{"formula": "BaSrTiSnO6", "sg": "I-4, tetragonal", "xc": "GGA-PBEsol", "me* [m₀]": 0.55}
{"formula": "ordered Cd0.5Mg0.375Hg0.125S0.5Se0.5", "sg": "P3m1, trigonal", "xc": "GGA-PBE", "me* [m₀]": 0.14}
{"formula": "ordered Bi2Se1.5STe0.5", "sg": "Cm, monoclinic", "xc": "PBE+D3", "remark": "doubtful: the gap is so narrow that the bands may be inverted", "me* [m₀]": 0.18}
{"formula": "ordered Si1.5Ge0.5CO2", "sg": "C2, monoclinic", "xc": "PBE+D3(BJ)", "remark": "doubtful", "me* [m₀]": 0.66}